compound & symmetry & system & theory & remark & result \\
\hline
vanadium nickel silicide VNi2Si2 & I4/mmm & - & HISS & - & density of states N(E) averaged over approximately E_F ± 0.2 eV 0.329 states/eV per atom; spin polarization near the Fermi level -3.26 %; highest spin magnetic moment among all atomic sites 1.892 μ_B \\
La-Au-Ga-Al compound LaAuGa2Al4 & P4/mmm & - & r2SCAN & - & lattice parameter a 4.364 Å; c-axis length 8.144 Å; density 6.246 g cm⁻³; average nearest-neighbor distance 2.654 Å \\
calcium mercury silicide Ca2HgSi & Fm-3m & - & TPSS & - & calculated electronic band gap 0.00 eV \\
tantalum molybdenum nitride Ta2MoN3 & R32 & under uniaxial strain of +2% in the [0001] direction, other dimensions fixed & PET-MAD-S 1.6 (machine-learned potential) & - & minimum optical phonon frequency ω_min at the Γ point (imaginary modes negative) 174.0 cm^-1 \\
HfMoN2 & P-6m2 & - & PBEsol & - & calculated electronic band gap 0.00 eV \\
Y-Sc-Cu compound YScCu6 & P4/mmm & - & HSE06 & - & volume 15.6 A^3/atom \\
Sc2RuGa & P4/mmm & at 1.5 GPa & PBEsol & - & minimum optical phonon frequency ω_min at the Γ point (imaginary modes negative) 134.9 cm^-1 \\
Si2GeSn & R-3m & - & HISS & doubtful & calculated electronic band gap 0.67 eV \\